Compound, Space group, Functional, Remark, Total magnetic moment per atom [μB per atom]
LiAgSe, P-43m, DFT-r2SCAN, -, 0.00
ZrYTlS6, Imm2, r2SCAN+rVV10, -, 0.00
AlNi3Mg2O8, R3m, DFT-r2SCAN, -, 0.21
MgAgSb, P-1, DFT-r2SCAN, -, 0.00
scheelite-type MoPbO4, -, r2SCAN+U, -, 0.00
RhSmTe, F-43m, DFT-PBE, 4f moments left out, 0.00
BeKB2N3, R-3c, DFT-r2SCAN, -, 0.00
NaVWO6, P3, DFT-r2SCAN, -, 0.00
beta-SrBr2, -, DFT-r2SCAN, -, 0.00
(C2H6O)2(Br2), C2, r2SCAN+D4, -, 0.00
CsCl-type InSb, Pm-3m, DFT-r2SCAN, -, 0.00
LiYPb, F-43m, DFT-r2SCAN, -, 0.00